Task: estimate the r²SCAN on HSE06 geometries result for the ruthenium interstitial in monoclinic hafnium(IV) oxide (charge +2, spin 1, about Ci symmetry, nucleus: Hf with 7 O at 2.05 to 2.24 Å and 1 Ru at 2.56 Å, 2.56 Å from the atom with the most spin, mean of 2 alike) (remark: hardly checked against measurements for such a metal; the ground state is unsure; the isotropic part lacks core polarization).
Answer: isotropic ¹⁷⁷Hf hyperfine coupling a -3.33 MHz and axial ¹⁷⁷Hf hyperfine coupling b (A∥ = a + 2b) 0.21 MHz